## cubic Ca2Sn (Fm-3m)
PET-OMat-S (machine-learned potential) results
longitudinal speed of sound in a polycrystal: 4.360 km/s
transverse speed of sound in a polycrystal: 2.597 km/s
elastic Debye temperature: 258.9 K

## In2Al5As7 (I-4m2, No. 119)
PET-MAD-S 1.6 (machine-learned potential) results
bulk modulus: 65 GPa

## TiO2(B) (C2/m)
r2SCAN0 results
calculated smallest direct gap: 5.794 eV
observed: TiO2 (anatase, I41/amd): smallest direct gap 3.5 eV

## HfN (F-43m), +2.4% biaxial strain in the (001) plane
PBEsol results
density of states within about 0.2 eV of the Fermi level: 0.329 states/eV per atom
mean Fermi velocity: 7.346 10⁵ m/s
energy relative to the unstrained cell: 15.12 meV/atom
mean in-plane stress, positive in tension: 7.039 GPa